Calculated properties

β-Si3N4(0001) with NH2 and NH coverages of 6.0 and 6.0 nm⁻², band of the antisymmetric Si-N stretch of N bonded to Hf and two Si (one mode per cell) at the reacting site after the step N-H* + N-HfCl3* → (N)2HfCl2* + HCl (earlier: HfCl4 binds at N-H and loses Cl as HCl), supercell cross-section 1.5 nm² / DFT (PBEsol) (remark: another conformer than in r2SCAN+rVV10; the product may have lower forms) / mean bond distance of the stretching bonds: 1.690 Å
silanol-terminated SiO2 (α-cristobalite, (101) face) with 4.9 single ≡Si–OH sites per nm², C atom (in a molecule with no bond to the surface; bonded to 2 H and 2 C; one of 2 alike) of intact adsorbed (1,3-cyclohexadiene)(methylcyclopentadienyl)iridium, adsorbate coverage of 0.61 per nm² / r2SCAN+rVV10 / smallest bond length d(C–H): 1.09 Å / longest C–H bond: 1.10 Å / minimum C–C bond length: 1.52 Å / largest bonded C–C distance: 1.53 Å / height relative to the topmost heavy atom of the surface before adsorption: 3.6 Å
MnCl2(10-14) slab, reaction Mn* + 2 Cl* + en(g) → Mn vacancy + MnCl2(en)(g) (en = ethylenediamine) at a top Mn atom (originally bonded to 5 Cl), 1.58 nm^2 surface supercell / r2SCAN+rVV10 (remark: not checked against measurements) / overall reaction energy per atom removed: 0.87 eV
amorphous gallium zinc oxide with an atomic Ga:Zn ratio of 1:2, O atom (bonded to 4 Zn; 2.83 Å from the defect) at an O vacancy holding one H (charge -1; as H on metal; the missing O was bonded to 4 Zn; nearest metals Zn at 1.8 Å, Zn at 1.8 Å, Zn at 2.0 Å, Zn at 2.2 Å and Ga at 3.1 Å) / r2SCAN meta-GGA (remark: not checked against measurements; a learned potential made the glass; it may ionize in a larger cell; metals trap two of the electrons, and in HSE06 such forms are almost never as stable as charge +1; without the cell's charged background, about 0.2 eV higher per unit of positive charge; with the core hole its sign may differ) / O 1s binding energy shift without final-state effects, relative to the O average in the defect-free film: -0.02 eV / initial-state oxygen 1s core-electron binding energy minus that of the same atom without the defect: 0.08 eV
CH3CH2OH adsorbed on the (111) face of rhodium with an existing adlayer of 1.9 acac/nm², 1.57 nm² cell, acac: acetylacetonate / rev-vdW-DF2 / adsorbate net charge from Bader charge analysis: 0.11 e / adsorption-induced work function shift Δφ: -0.20 eV / highest harmonic vibrational frequency of the adsorbate: 3081 cm-1
extra Mo atom in borophosphosilicate glass at a 3:2:14 ratio of B to P to Si, total cell charge +2, mean over cells of the lowest-energy site / r2SCAN meta-GGA (remark: the glass is a bond-switching model) / Bader charge of Mo: 1.54 e / spin moment of the whole cell (N↑ − N↓): 4 Bohr magnetons
hydrogen interstitial (H_i) in amorphous In-Sn oxide with In:Sn = 9:1, averaged across samples / DD-PBE0 + transition-state theory with r2SCAN prefactors (remark: a learned potential made the glass; the activation energy is too high, to judge by measurements on In-Ga-Zn oxides) / log10 of the defect diffusion coefficient in cm²/s for charge state +1 at 100 °C: -17.3 / log10 of the defect diffusion coefficient in cm²/s for charge state +1 at 200 °C: -14.0 / log10 of the defect diffusion coefficient in cm²/s for charge state +1 at 300 °C: -11.8 / log10 of the defect diffusion coefficient in cm²/s for charge state +1 at 400 °C: -10.3
amorphous indium zinc oxide with an atomic In:Zn ratio of 1:1, O atom (bonded to 3 In and 1 Zn; to 2 In and 2 Zn without the defect; 2.01 Å from the defect) at an O vacancy with one H 4.1 Å away (charge -1; as H on metal; the missing O was bonded to 2 In and 2 Zn; the metals nearest to the vacant site are Zn at 1.6 Å, In at 1.8 Å, In at 2.5 Å, In at 3.1 Å and Zn at 3.3 Å) / r2SCAN meta-GGA (remark: not checked against measurements; a learned potential made the glass; metals trap two of the electrons, and in HSE06 such forms are almost never as stable as charge +1; without the cell's charged background, about 0.2 eV higher per unit of positive charge; with the core hole its sign may differ) / O 1s binding energy shift without final-state effects, relative to the O average in the defect-free film: 0.07 eV / initial-state oxygen 1s core-electron binding energy minus that of the same atom without the defect: -0.19 eV
amorphous gallium zinc oxide with an atomic Ga:Zn ratio of 1:5, O atom (of those within 4 Å) whose 1s level changes most at an O vacancy (charge +2) / r2SCAN with half a core hole (remark: such values missed their lab check; a learned potential made the glass; some sites include a lasting rearrangement of the glass) / average defect-induced shift in the spectral centroid of the O K edge, same atom with and without the defect, for the 3 absorbing sites bonded to 3 Zn: 0.00 eV / average defect-induced shift in the spectral centroid of the O K edge, same atom with and without the defect, for the 7 absorbing sites bonded to 4 Zn: -0.04 eV
initially bare InP(110), after adsorbing 10.9 Br per nm², 1.47 nm² cell / r2SCAN+rVV10 (remark: a rebuilt layer, which a real surface needn't reach; this method missed its lab check on level shifts) / valence-band maximum (VBM) of the upper half-slab on the absolute vacuum scale: -6.38 eV / LUMO level of the upper half of the slab relative to vacuum: -5.07 eV
thermal ALD of NiSi on Ni/Si-terminated NiSi(010) (axes b < a < c) from Ni(Me-amd)2, then SiH4, then H2, doses: 10 Pa for 2 s then 100 Pa for 10 s then 100 Pa for 10 s, with 5 s purges, Me-amd: N,N'-dimethylacetamidinate / a mean-field microkinetic model on optB88-vdW//rev-vdW-DF2 (worse than guessing on published processes) (remark: this model missed its lab check; growth from the precursor alone may be false; the precursor already loosens a ligand as it lands; the model has no sink for the precursor's carbon, so any that stays limits growth; saturation is unsure, as dense layers rebuild the surface; self-limited growth, off the film's composition, with solid Si3N4 favoured; the amount may depend on the film's assumed reach) / net Ni growth per cycle at 200 °C: 19 atoms/nm² / net Si growth per cycle at 200 °C: 38 atoms/nm²
diffusion of the pair of substitutional S and a vacancy on Si sites along the coincidence interface of tetragonal MoSi2(110) with β-Si3N4(0001), 3:1 lattice match, 29.9° rotation, strains of 3.1% and 2.8% in Si3N4 / r2SCAN meta-GGA (remark: this method missed its lab check; an idealized interface) / defect segregation energy with respect to bulk MoSi2 (negative = bound): -1.69 eV
an adlayer of N(CH3)2 on Al/Ru-terminated RuAl(110), 1.01 nm² cell / optB88-vdW//rev-vdW-DF2 (remark: not checked against measurements) / average formation energy ΔE_form per adsorbed species at 1.0 adsorbates/nm², with gaseous CH4, NH3 and H2 as references: 1.21 eV / average formation energy ΔE_form per adsorbed species at 2.0 adsorbates/nm², with gaseous CH4, NH3 and H2 as references: 1.21 eV / average formation energy ΔE_form per adsorbed species at 3.0 adsorbates/nm², with gaseous CH4, NH3 and H2 as references: 1.23 eV / average formation energy ΔE_form per adsorbed species at 3.9 adsorbates/nm², with gaseous CH4, NH3 and H2 as references: 1.23 eV / average formation energy ΔE_form per adsorbed species at 4.9 adsorbates/nm², with gaseous CH4, NH3 and H2 as references: 1.35 eV / average formation energy ΔE_form per adsorbed species at 5.9 adsorbates/nm², with gaseous CH4, NH3 and H2 as references: 1.70 eV
S on As's site in free-standing monolayer arsenene (buckled honeycomb) / HSE06 hybrid DFT / stable charge state at midgap Fermi level: 0.00 e / upper limit of the stable charge-state range: 1 e / most negative stable charge state: -1 e
ordered ZnSe0.25S0.75 (space group No. 215), Au at the Zn position (Au_Zn), ordered alloy, under the most favorable growth conditions for the defect, Δμ_Au = -0.26 eV and Δμ_Zn = -1.7 eV relative to the elemental phases / r2SCAN with HSE06 band edges (remark: not checked against measurements) / formation energy (charge +2, Fermi level at VBM): 1.44 eV / formation energy (charge +1, Fermi level at VBM): 1.09 eV / formation energy (charge -1, Fermi level at VBM): 2.63 eV / E_form (E_F at midgap): 1.12 eV
In-Ga-Zn oxide (amorphous, 3:2:1 metal atomic ratio), O atom (bonded to 2 In and 1 Ga at 1.83 to 2.22 Å), no defects, quench #3 / r2SCAN with semicore states (remark: such values missed their lab check; a learned potential made the glass) / electric quadrupole coupling constant C_Q of the O-17 nucleus: 4.11 MHz